Computed values

According to PBEsol+D3(BJ), As3 Mg2 Sb1 (Cmc21, orthorhombic) has a formation energy of -0.1 eV/atom.

According to LDA, Cu2 Fe4 Ti5 Zr1 (I4/mmm, tetragonal) (remark: doubtful: it includes the strain energy of another functional's geometry) has a formation energy of -0.3 eV/atom.